compound	system	functional	remark	result
antiparallel bilayer of GaSe midway between AbbA BaaB and AbbA CbbC stacking	stacking order: bottom → top, anions: uppercase	r²SCAN+rVV10	not checked against measurements	energy relative to AbbA BaaB stacking 14.41 meV per unit cell; interlayer spacing d (between the facing atomic planes) 3.429 Å
antiparallel bilayer of GaSe-type AlTe on InSe in AbbA AccA stacking	stacking sequence read from the bottom up, capital letters denote anions, lattice-matched by strain	DFT (LDA)	not checked against measurements	energy relative to AbbA BaaB stacking 73.72 meV per unit cell; interlayer spacing d (between the facing atomic planes) 3.905 Å; potential step (top vacuum minus bottom vacuum) 106.7 mV
an antiparallel bilayer of GaS with its upper layer shifted 5/12 of the cell's long diagonal from AbbA AccA stacking	sites lettered from the bottom, anions in capitals, AbbA BaaB is at 1/3	r²SCAN+rVV10	not checked against measurements	energy relative to AbbA BaaB stacking 7.51 meV per unit cell; interlayer spacing d (between the facing atomic planes) 3.260 Å
bilayer of GaSe-type In2SSe (Se-In-In-S from the bottom) on InSe midway between AbbA BaaB and AbbA CbbC stacking	stacking sequence read from the bottom up, capital letters denote anions, lattice-matched by strain	optB86b-vdW	not checked against measurements; sensitive to the choice of valence shells	energy relative to AbbA BaaB stacking 15.75 meV per unit cell; interlayer spacing d (between the facing atomic planes) 3.166 Å
antiparallel bilayer of InSe midway between AbbA BaaB and AbbA CbbC stacking	stacking order: bottom → top, anions: uppercase	optB86b-vdW	not checked against measurements; sensitive to the choice of valence shells	energy relative to AbbA BaaB stacking 15.84 meV per unit cell; interlayer spacing d (between the facing atomic planes) 3.156 Å